DFT results

Q: What does PBEsol+SOC give for TiCo4Pt (F-43m)?
A: The near-Fermi-level density of states (DOS, window half-width ≈ 0.2 eV) is 1.532 states/eV per atom, the highest spin magnetic moment among all atomic sites is 1.464 μ_B and the maximum magnitude of the site-projected orbital moment is 0.113 μ_B.

Task: estimate the r2SCAN meta-GGA result for CaNi3Si2 (P6/mmm).
Answer: ΔH_f -0.59 eV per atom

Q: What does B1WC give for AlIn5Sb6 (P31m)?
A: The calculated minimum direct energy gap is 0.637 eV.

Task: estimate the HSE06 hybrid DFT result for Ag2CuPO4 (P1) ([001] axis strained uniaxially by +0.8%).
Answer: largest Ag–ligand distance in the first coordination shell 2.762 Å

Q: What does r2SCAN meta-GGA give for MgV2O5 (Cmcm) ([001], [100] shear strain component = +2.25%)?
A: The mean nearest-neighbor separation is 1.803 Å, the shortest bond length from V to its first coordination sphere is 1.633 Å and the largest V–ligand distance in the first coordination shell is 1.633 Å.

Q: What does DFT (PBEsol) give for Hf2Ti4AuSb (Pm)?
A: The near-Fermi-level density of states (DOS, window half-width ≈ 0.2 eV) is 0.743 states/eV per atom.

Q: What does DFT (PBEsol) give for Pt2NiCu9 (Cmmm)?
A: The ΔH_f is -0.07 eV per atom.

Q: What does GW (G₀W₀@HSE06) give for CaAg2S2 (P-3m1) (at a pressure of 5 GPa)?
A: The E_onset (α = 10 μm⁻¹) is 3.811 eV, the power reflection coefficient at 589 nm is 20.53 %, the refractive index n (λ = 589 nm) is 2.657, the extinction coefficient at 589 nm is 0.004, the refractive index n (λ = 193 nm) is 2.595 and the extinction coefficient at 193 nm is 1.617.